Within harmonic transition-state theory on r²SCAN+rVV10//rev-vdW-DF2, CH<sub>3</sub>CH(CH<sub>3</sub>)NCHCHNC(CH<sub>2</sub>)CH<sub>3</sub>(a) → CH<sub>3</sub>CH(CH<sub>3</sub>)NCHCHNC(CH)CH<sub>3</sub>(a) + H(a) on CoAl(110)-Al/Co (remark: the same calculation in rev-vdW-DF2 missed its lab check on barriers; the program warned about an electronic state; the slab's lower magnetic state isn't used) is found to have a log10 of the forward rate constant in s⁻¹ (200 °C) of 11.6, a log10 of the forward rate constant in s⁻¹ (300 °C) of 11.9, a log10 of the forward rate constant in s⁻¹ (400 °C) of 12.1, a log10 of the backward rate constant in s⁻¹ (300 °C, per site at unit coverages) of 8.0 and a log10 of the reaction probability per collision from the gas (300 °C) of 0.0. the dissociation of adsorbed BH<sub>2</sub> into adsorbed BH and H on Rh(211) was studied in harmonic transition-state theory on rev-vdW-DF2 (remark: this method missed its lab check on barriers), where its log10 of the forward rate constant in s⁻¹ (200 °C) equals 12.7, its log10 of the forward rate constant in s⁻¹ (300 °C) equals 12.8, its log10 of the forward rate constant in s⁻¹ (400 °C) equals 12.8 and its log10 of the backward rate constant in s⁻¹ (300 °C, per site at unit coverages) equals 9.1. the reaction Mo(OH)* → Mo* + OH* on Mo(110) was studied in harmonic transition-state theory on r²SCAN+rVV10//rev-vdW-DF2 (remark: the same calculation in rev-vdW-DF2 missed its lab check on barriers), where its log10 of the forward rate constant in s⁻¹ (200 °C) equals 10.1, its log10 of the forward rate constant in s⁻¹ (300 °C) equals 10.5, its log10 of the forward rate constant in s⁻¹ (400 °C) equals 10.9 and its log10 of the backward rate constant in s⁻¹ (300 °C, per site at unit coverages) equals 6.8. Within harmonic transition-state theory on optB88-vdW//rev-vdW-DF2, the surface reaction Al(C<sub>2</sub>H<sub>5</sub>)Cl_ads → AlCl_ads + C<sub>2</sub>H<sub>5</sub>_ads at the Al-terminated (001) surface of θ-CuAl<sub>2</sub> (remark: the same calculation in rev-vdW-DF2 missed its lab check on barriers) is found to have a log10 of the forward rate constant in s⁻¹ (200 °C) of 7.0, a log10 of the forward rate constant in s⁻¹ (300 °C) of 8.0, a log10 of the forward rate constant in s⁻¹ (400 °C) of 8.7 and a log10 of the backward rate constant in s⁻¹ (300 °C, per site at unit coverages) of 10.7. Within harmonic transition-state theory on optB88-vdW//rev-vdW-DF2, Si<sub>3</sub>H<sub>8</sub>* + F* → SiH<sub>3</sub>SiH<sub>2</sub>SiH<sub>2</sub>* + HF* on the Si-terminated IrSi(011) surface (b < a < c) (remark: the same calculation in rev-vdW-DF2 missed its lab check on barriers) is found to have a log10 of the forward rate constant in s⁻¹ (200 °C, per site at unit coverages) of -4.8, a log10 of the forward rate constant in s⁻¹ (300 °C, per site at unit coverages) of -1.8 and a log10 of the forward rate constant in s⁻¹ (400 °C, per site at unit coverages) of 0.3. cyclo[CH(SiH<sub>3</sub>)CHCHCHCH]* -> (Cp)* + SiH<sub>3</sub>* on Si-terminated CoSi<sub>2</sub>(111) was studied in harmonic transition-state theory on r²SCAN+rVV10//rev-vdW-DF2 (remark: the same calculation in rev-vdW-DF2 missed its lab check on barriers), where its log10 of the forward rate constant in s⁻¹ (200 °C) equals 1.1, its log10 of the forward rate constant in s⁻¹ (300 °C) equals 3.3, its log10 of the forward rate constant in s⁻¹ (400 °C) equals 4.8, its log10 of the backward rate constant in s⁻¹ (300 °C, per site at unit coverages) equals -5.4 and its log10 of the reaction probability per collision from the gas (300 °C) equals -6.9. the reaction Me-amd* + HI* → HMe-amd* + I* on Cu(111) (HMe-amd: N,N'-dimethylacetamidine, Me-amd: N,N'-dimethylacetamidinate) was studied in harmonic transition-state theory on optB88-vdW//rev-vdW-DF2 (remark: the same calculation in rev-vdW-DF2 missed its lab check on barriers; probably too high; no saddle, as the path falls straight to the products), where its log10 of the forward rate constant in s⁻¹ (200 °C, per site at unit coverages) equals 13.0, its log10 of the forward rate constant in s⁻¹ (300 °C, per site at unit coverages) equals 13.1, its log10 of the forward rate constant in s⁻¹ (400 °C, per site at unit coverages) equals 13.1 and its log10 of the backward rate constant in s⁻¹ (300 °C, per site at unit coverages) equals 1.3. Within harmonic transition-state theory on RPBE//rev-vdW-DF2, the reaction Mo(N(CH3)2)2* → Mo(N(CH3)2)* + N(CH3)2* on Si-terminated tetragonal MoSi2(112) (remark: no saddle was found on the path) is found to have a log10 of the forward rate constant in s⁻¹ (200 °C) of 2.8, a log10 of the forward rate constant in s⁻¹ (300 °C) of 4.7, a log10 of the forward rate constant in s⁻¹ (400 °C) of 6.1 and a log10 of the backward rate constant in s⁻¹ (300 °C, per site at unit coverages) of 3.5. the surface reaction Mo(NH<sub>3</sub>)(CO)<sub>5</sub>(ads) → Mo(NH<sub>3</sub>)(CO)<sub>4</sub>(ads) + CO(ads) on Mo/N-terminated β-Mo<sub>2</sub>N(001) was studied in harmonic transition-state theory on r²SCAN+rVV10//rev-vdW-DF2 (remark: the same calculation in rev-vdW-DF2 missed its lab check on barriers; an earlier saddle may be higher; the saddle is mainly another motion than the bond's breaking), where its log10 of the forward rate constant in s⁻¹ (200 °C) equals 7.0, its log10 of the forward rate constant in s⁻¹ (300 °C) equals 8.0, its log10 of the forward rate constant in s⁻¹ (400 °C) equals 8.8 and its log10 of the backward rate constant in s⁻¹ (300 °C, per site at unit coverages) equals -2.3. Within harmonic transition-state theory on optB88-vdW//rev-vdW-DF2, the reaction CH3CHCH* → CH2CHCH* + H* on Ni-terminated δ-Ni2Si(100) (axes b < a < c) (remark: the same calculation in rev-vdW-DF2 missed its lab check on barriers) is found to have a log10 of the forward rate constant in s⁻¹ (200 °C) of 3.5, a log10 of the forward rate constant in s⁻¹ (300 °C) of 5.0, a log10 of the forward rate constant in s⁻¹ (400 °C) of 6.1 and a log10 of the backward rate constant in s⁻¹ (300 °C, per site at unit coverages) of 8.5. Within harmonic transition-state theory on RPBE//rev-vdW-DF2, the reaction Al(Me-amd)(CH3)* → Al(Me-amd)* + CH3* on Al/Rh-terminated RhAl(110) (Me-amd: N,N'-dimethylacetamidinate) is found to have a log10 of the forward rate constant in s⁻¹ (200 °C) of 8.3, a log10 of the forward rate constant in s⁻¹ (300 °C) of 9.2, a log10 of the forward rate constant in s⁻¹ (400 °C) of 9.8 and a log10 of the backward rate constant in s⁻¹ (300 °C, per site at unit coverages) of 6.4. the reaction SiH2OCH3* → CH3O* + SiH2* on Si-terminated NbSi2(10-12) was studied in harmonic transition-state theory on r²SCAN+rVV10//rev-vdW-DF2 (remark: the same calculation in rev-vdW-DF2 missed its lab check on barriers; the surface itself rearranges), where its log10 of the forward rate constant in s⁻¹ (200 °C) equals 11.6, its log10 of the forward rate constant in s⁻¹ (300 °C) equals 11.9 and its log10 of the forward rate constant in s⁻¹ (400 °C) equals 12.1.